crystal & symmetry & case & theory & remark & result \\
\hline
Sn3GeS3Se5 & P3m1 & neutral Se vacancy (site 2 of 5), 48-atom cell & rVV10 & - & calculated E_LUMO − E_HOMO 0.000 eV \\
Sc2CoGa (110) surface & Fm-3m, cubic & 9.0 Å film & DFT (r2SCAN) & not the ground state; doubtful: it includes the strain energy of another functional's geometry & surface formation energy 1.59 J/m2 \\
Be12Au & I4/mmm, tetragonal & point defect Ag_Au, 1 in 4 & DFT (r2SCAN) & - & ΔE_sub 0.47 eV \\
NbMoPt14 & P4/mmm, tetragonal & neutral point defect N_i, 32-atom cell, from the pure elements & DFT-PBEsol & - & defect formation enthalpy ΔHf 2.33 eV \\
MgLaSn & I4/mmm, tetragonal & - & r2SCAN+SOC & - & volume 29.0 Å³ per atom \\
HfTe4 & P4/mcc & - & PET-OMat-S (machine-learned potential) & - & bulk modulus B 23 GPa \\
Sc6ZnAl5 (010) surface & Cmmm, orthorhombic & 14.2 Å film & DFT (r2SCAN) & - & surface formation energy 1.38 J/m2 \\
MgTiN2 (10-10) surface & R-3m, rhombohedral & 3.5 Å film & DFT (r2SCAN) & - & average nearest-neighbor distance 1.919 Å; film thickness (nucleus to nucleus) 3.077 Å; shortest interatomic distance 1.808 Å \\